Q: What does HSE06 give for a Si dangling bond (backed by three Si, a centre of the Pb family) with added SH near the interface of SiO₂ on (001) silicon (model 3) (located in Si, interface 1 at a distance of 0.9 Å) (remark: one site in one model; shallow levels aren't counted; a lower structure may be missing)?
A: The most stable charge state over the full Si bandgap is 0.00 e.